Simulation summary

Q: What does r2SCAN meta-GGA give for Pd2Ag5Au2 (P-1, #2)?
A: The mean interband ε2 from 800 to 2500 nm is 18.

Task: estimate the r2SCAN meta-GGA result for La2RhSn2 (C2/m).
Answer: mean interband ε2 from 800 to 2500 nm 28

Q: What does r2SCAN meta-GGA give for HfTiMnRh (P4mm)?
A: The mean interband ε2 from 800 to 2500 nm is 45.

Q: What does r2SCAN meta-GGA give for YPt2Cu3 (Imm2, #44)?
A: The mean interband ε2 from 800 to 2500 nm is 39.

Task: estimate the r2SCAN meta-GGA result for Ag2Zn (I4/mmm, #139).
Answer: mean interband ε2 from 800 to 2500 nm 19

Q: What does r2SCAN meta-GGA give for niobium gallium carbide MAX phase?
A: The mean interband ε2 from 800 to 2500 nm is 24.

Q: What does r2SCAN+rVV10 give for InSb2Se (P21/m, #11)?
A: The mean interband ε2 from 800 to 2500 nm is 21.

Q: What does r2SCAN meta-GGA give for Hf3Pt5 (P4/mmm, #123)?
A: The mean interband ε2 from 800 to 2500 nm is 20.

Q: What does r2SCAN meta-GGA give for V4ZnInC2 (P-6m2)?
A: The mean interband ε2 from 800 to 2500 nm is 37.

Task: estimate the r2SCAN meta-GGA result for Zn6P5 (R-3c, #167).
Answer: mean interband ε2 from 800 to 2500 nm 6.7

Q: What does r2SCAN meta-GGA give for ZrCd (P4/nmm, #129)?
A: The mean interband ε2 from 800 to 2500 nm is 35.

Task: estimate the r2SCAN meta-GGA result for Ti2GaN MAX phase.
Answer: mean interband ε2 from 800 to 2500 nm 29

Task: estimate the r2SCAN meta-GGA result for HfZr2TaN (P4/mmm, #123).
Answer: mean interband ε2 from 800 to 2500 nm 31

Q: What does r2SCAN+rVV10 give for Ba2Ni2Ir (R-3m, #166)?
A: The mean interband ε2 from 800 to 2500 nm is 22.

Q: What does r2SCAN meta-GGA give for La2RhPtZn4 (Amm2)?
A: The mean interband ε2 from 800 to 2500 nm is 29.

Q: What does r2SCAN meta-GGA give for ZrNiRuZn (Pmmm)?
A: The mean interband ε2 from 800 to 2500 nm is 36.

Q: What does r2SCAN meta-GGA give for CaTiPt2Ga2 (P-3m1, #164)?
A: The mean interband ε2 from 800 to 2500 nm is 18.

Task: estimate the r2SCAN+rVV10 result for BiAs3 (Pmm2, #25).
Answer: mean interband ε2 from 800 to 2500 nm 53

Task: estimate the r2SCAN meta-GGA result for CaInGa (P-6m2, #187).
Answer: mean interband ε2 from 800 to 2500 nm 12

Q: What does r2SCAN meta-GGA give for CaAu2GaGe (P4/nmm)?
A: The mean interband ε2 from 800 to 2500 nm is 28.

Task: estimate the r2SCAN meta-GGA result for Cu3GeS4 (I-42m, #121).
Answer: mean interband ε2 from 800 to 2500 nm 3.5

Task: estimate the r2SCAN meta-GGA result for IrPd4In5 (P4/mmm, #123).
Answer: mean interband ε2 from 800 to 2500 nm 17

Task: estimate the r2SCAN meta-GGA result for Ru2InP (Pmmn).
Answer: mean interband ε2 from 800 to 2500 nm 20

Q: What does r2SCAN+rVV10 give for La4P3 (R-3m, #166)?
A: The mean interband ε2 from 800 to 2500 nm is 17.

Q: What does r2SCAN meta-GGA give for LiCu2O3 (Pmmn, #59)?
A: The mean interband ε2 from 800 to 2500 nm is 4.4.

Task: estimate the r2SCAN meta-GGA result for TiOsP (P-62m, #189).
Answer: mean interband ε2 from 800 to 2500 nm 32

Q: What does r2SCAN meta-GGA give for Ta2RhPt (I4/mmm)?
A: The mean interband ε2 from 800 to 2500 nm is 19.

Task: estimate the r2SCAN meta-GGA result for ZrNi2Ga5 (I4/mmm, #139).
Answer: mean interband ε2 from 800 to 2500 nm 31

Task: estimate the r2SCAN meta-GGA result for RhSnAs (P21/c, #14).
Answer: mean interband ε2 from 800 to 2500 nm 32

Q: What does r2SCAN meta-GGA give for Rh2PtInB (P4/mmm, #123)?
A: The mean interband ε2 from 800 to 2500 nm is 32.

Q: What does r2SCAN meta-GGA give for Nb3CoB7 (Cmcm, #63)?
A: The mean interband ε2 from 800 to 2500 nm is 51.

Q: What does r2SCAN meta-GGA give for LaIr2SnSb (P4/nmm, #129)?
A: The mean interband ε2 from 800 to 2500 nm is 26.